Calculated properties

Crystal	Space group	Method	Result
tetragonal rubidium tungsten oxide Rb4WO5	No. 79	SevenNet-l3i5 (machine-learned potential)	volume 21.5 Å³ per atom
rhombohedral MnTiF6 (manganese hexafluorotitanate)	No. 148	SCAN	largest spin moment on one atom 4.578 μB